According to DFT (r2SCAN), Cl substituting for Al at the Σ9 (221)[1-10] symmetric tilt grain boundary in CsCl-type NiAl (substituting for Al 2.7 Å from the boundary plane, one solute atom per 0.74 nm²) (remark: not checked against measurements) has a segregation energy from a substitutional site in bulk NiAl (negative if bound) of -1.16 eV.